Simulation summary

monoclinic BiMnO3 (space group C2/c), (110) facet, Mn-terminated, with O beneath / r2SCAN meta-GGA / workfunction: 2.99 eV
BeCN2 (space group I-4m2), Be vacancy, in equilibrium with the phases into which the crystal would decompose / r²SCAN with HSE06 band edges (remark: further charges may be stable) / defect formation energy of the -1 charge state for EF at the valence band edge: 4.78 eV / defect formation energy of the -2 charge state for EF at the valence band edge: 7.00 eV
ordered SrTe0.2Se0.8 (space group I4/m), (110) facet, terminated by half a plane of SrTe, with SrSe beneath, from the bulk band edges / HSE06 hybrid DFT / E_vac − E_VBM: 5.28 eV
AgBaFSe (space group P4/nmm), (102) facet, AgF-terminated, with Se beneath / r2SCAN meta-GGA / surface energy γ: 0.45 J/m2
fergusonite NbO4Y (space group C2/c), (010) facet, terminated by 2 O, with Y beneath / r2SCAN meta-GGA / surface relaxation Δz of the outer O atoms (relative to the slab center, outward positive): -0.03 Å
LaPS4 (space group I41/acd), Zr at the La position, 8a site at x = 0, y = 0.25, z = 0.38, growth conditions giving the lowest defect formation energy / r²SCAN+rVV10 with HSE06 band edges / defect formation enthalpy with the Fermi energy at midgap: 0.89 eV
L12 Al3Ho, (110) facet, terminated by half a plane of Al, with HoAl beneath / r2SCAN meta-GGA / surface relaxation Δz of the outer Al atoms (relative to the slab center, outward positive): -0.22 Å
Ti2In0.25Ga0.75N (space group P63/mmc), randomly mixed alloy / r2SCAN meta-GGA / formation energy: -1.29 eV/atom
BaO5Sr2Ti (space group Immm), (012) facet, Sr-terminated, with BaTiO5 beneath / r2SCAN meta-GGA / surface relaxation Δz of the outer Sr atoms (relative to the slab center, outward positive): -0.04 Å
BaSrMgAsP (space group Cmc21), (010) surface, ending in Ba over As / r²SCAN+rVV10 / surface energy γ: 0.83 J/m2
CuSb3Zr2 (space group P-4m2), (101) facet, Sb-terminated, with Cu beneath and, on the other side, Sb-terminated, with Sb and Zr beneath / r2SCAN meta-GGA / average surface energy: 1.15 J/m2 / mean tensile surface stress τ (in-plane average): 0.7 N/m
GeNa2O6Te (space group P-31c), (11-24) facet, NaO-terminated, with GeTeO4 beneath / r2SCAN meta-GGA / calculated E_gap at the surface: 3.13 eV
Al2Ge2Sr (space group P-3m1), (10-10) facet, Sr-terminated, with AlGe beneath / r2SCAN meta-GGA / workfunction: 2.33 eV
beta-O2Pt, interstitial Pt, equilibrated with the crystal's decomposition phases / r²SCAN with HSE06 band edges (remark: further charges may be stable) / defect formation energy of the +4 charge state for EF at the valence band edge: 3.79 eV / defect formation energy of the +3 charge state for EF at the valence band edge: 3.40 eV / defect formation energy of the +2 charge state for EF at the valence band edge: 2.96 eV
AsPSiZn (space group I212121), Zn vacancy defect, optimal growth conditions for forming the defect / r²SCAN with HSE06 band edges (remark: further charges may be stable) / defect formation enthalpy with the Fermi energy at midgap: 1.53 eV
Ba3MgNb2O9 (space group P-3m1), (01-12) surface, ending in half a plane of O over BaNbO / r2SCAN meta-GGA / mean in-plane tensile surface stress: 0.7 N/m